At the ωB97M-V//ωB97X-D3(BJ) level, the gas-phase dissociative electron attachment e⁻ + MoCl4(OiPr) → MoCl3(OiPr)⁻ + Cl (remark: not checked against measurements; far from the other functionals) shows a thermochemical threshold at 0 K of -0.18 eV.
According to B2GP-PLYP-D3(BJ)//ωB97X-D3(BJ), the gas-phase dissociative ionization e⁻ + Sn(OH)(dmamp) → Sn(OH) + dmamp⁺ (rearranged) + 2 e⁻ (dmamp: 1-dimethylamino-2-methyl-2-propoxo) (remark: not checked against measurements) has a thermochemical threshold at 0 K of 8.94 eV.
According to PBE0-D3(BJ)//ωB97X-D3(BJ), the gas-phase dissociative electron attachment e⁻ + CuCp(NH3) → Cu(NH3) + Cp⁻ (remark: not checked against measurements) has a thermochemical threshold at 0 K of 1.36 eV.
At the r2SCAN-D4//ωB97X-D3(BJ) level, the gas-phase DEA pathway of AlCl2(PH3) with AlCl2⁻ as the ionic fragment and PH3 as the neutral fragment (remark: not checked against measurements) shows a thermochemical threshold at 0 K of -1.50 eV.
According to r2SCAN-D4//ωB97X-D3(BJ), the gas-phase DEA channel As(NH2)3 + e⁻ → As(NH2)2 + NH2⁻ (remark: not checked against measurements) has a thermochemical threshold at 0 K of 2.27 eV.
At the CCSD(T)//ωB97X-D3(BJ) level, dissociative electron attachment to gas-phase NbBr producing Nb⁻ and Br (remark: not checked against measurements; includes a large, rough spin-orbit shift; an atom's spin-orbit lowering may be too small) shows a thermochemical threshold at 0 K of 3.04 eV.
According to r2SCAN-D4//ωB97X-D3(BJ), the gas-phase ion-pair dissociation e⁻ + NbF3 → NbF2⁺ + F⁻ + e⁻ (remark: not checked against measurements; a ground state's spin is unsure) has a thermochemical threshold at 0 K of 10.74 eV.
According to r2SCAN-D4//ωB97X-D3(BJ), the gas-phase dissociative electron attachment e⁻ + MoCpMe → MoCp⁻ + CH3 (remark: not checked against measurements) has a thermochemical threshold at 0 K of 1.76 eV.